First-principles data

At the HSE06 hybrid DFT level, GdMnGe<sub>2</sub>O<sub>7</sub> in Cmme, orthorhombic shows a calculated VBM–CBM gap of 3.60 eV. At the r2SCAN meta-GGA level, Ag<sub>3</sub>BiF<sub>7</sub> in Cm, monoclinic shows a calculated VBM–CBM gap of 0.38 eV. At the r2SCAN meta-GGA level, Hf<sub>2</sub>TiPdN in P4/mmm, tetragonal shows a calculated VBM–CBM gap of 0.00 eV. According to r2SCAN+rVV10, C<sub>8</sub>H<sub>5</sub>ClN<sub>2</sub>O in P2<sub>1</sub>/c, monoclinic has a calculated VBM–CBM gap of 2.49 eV. At the HSE06 hybrid DFT level, Gd<sub>2</sub>OS<sub>2</sub> in P2<sub>1</sub>/c, monoclinic shows a calculated VBM–CBM gap of 3.46 eV. At the HSE06 hybrid DFT level, Na<sub>6</sub>SnCl<sub>8</sub> in Fm-3m, cubic shows a calculated VBM–CBM gap of 4.33 eV. According to r2SCAN meta-GGA, Sr2BiTiO6 in R-3 has a calculated VBM–CBM gap of 0.00 eV. According to GW (G0W0 from r2SCAN), HoBi2O4Cl in P4/mmm (remark: 4f levels left out) has a calculated VBM–CBM gap of 2.90 eV.